DFT results

GGA-PBE gives AgMo3 (P4/mmm) a V/N of 16.4 Å^3/atom.
PET-MAD-S 1.6 (machine-learned potential) gives PdNiSi<sub>2</sub> (P4mm, tetragonal) (at 3 GPa) a V/N of 12.6 Å^3/atom.